| formula | symmetry | case | experimental value | theory | rigidity modulus [GPa] | Young's modulus E [GPa] |
|---|---|---|---|---|---|---|
| millerite (NiS) | R3m | no spin | - | r²SCAN | 67.2 | 172 |
| cubic MoC | - | - | - | r²SCAN | 162 | 422 |
| theta-TaN | No. 187 | - | TaN (ε, P-62m): Young's modulus 575.65 GPa (293 K) | r²SCAN | 258 | 624 |
| Nb3VO10 | No. 44 | - | - | r²SCAN | 32 | 87 |
| MnHfTe | No. 129 | - | - | r²SCAN | 26 | 64 |
| Nb2N3 | No. 62 | - | - | LDA | 175 | 450 |
| La3Al2B3O12 | No. 230 | - | - | r²SCAN | 108 | 276 |
| Ba2Sr3O(O2)4 | C2/m | - | - | r²SCAN | 45 | 114 |
| AgGaTeSe | No. 24 | - | - | r²SCAN+rVV10 | 16 | 43 |
| Nd5NSe4 | No. 11 | - | - | r²SCAN | 43 | 108 |
| Zr3InC2Sb | No. 160 | - | - | r²SCAN | 67 | 170 |
| CaNi3O6 | No. 148 | - | - | r²SCAN+U | 62 | 159 |
| Cd3Hf5O13 | No. 148 | - | - | r²SCAN | 67 | 178 |
| RbHf3ZrN5 | No. 160 | - | - | r²SCAN | 102 | 256 |
| HfPd2Pt6 | No. 193 | - | - | r²SCAN | 76 | 206 |
| VAs2 | I4/mcm | - | - | r²SCAN | 72 | 176 |
| Mg17AlTe18 | No. 10 | - | - | r²SCAN | 12 | 32 |
| MgTaOsIr | No. 216 | - | - | r²SCAN | 143 | 360 |
| Ti2GeO6 | No. 2 | - | - | r²SCAN | 37 | 95 |
| IrAu7Zn8Sn8 | P-42m | - | - | r²SCAN | 20 | 57 |
| SrNd2Os3Si9 | No. 8 | - | - | r²SCAN | 61 | 158 |
| Sn7H | No. 164 | - | - | r²SCAN+rVV10 | 23 | 56 |
| ZrRhGe2 | Pbam | - | - | r²SCAN | 75 | 195 |
| Ru3BeGaSi | P3m1 | - | - | r²SCAN | 116 | 302 |
| CuInHfS4 | No. 91 | - | - | r²SCAN+rVV10 | 35 | 92 |
| MoSb2S | No. 2 | - | - | r²SCAN | 30 | 74 |
| MgCr3N4 | No. 221 | - | - | r²SCAN | 187 | 450 |
| W3Mo2O15 | No. 11 | - | - | r²SCAN+U+rVV10 | 57 | 136 |
| Mn3Pd2 | No. 47 | - | - | r²SCAN+rVV10 | 58 | 152 |
| ZnSc4Hf(AsO4)6 | No. 8 | - | - | r²SCAN | 39 | 91 |
| BaAgSF | No. 129 | - | - | r²SCAN+rVV10 | 29 | 74 |
| Sc2Rh3Ga9 | No. 15 | - | - | r²SCAN | 69 | 177 |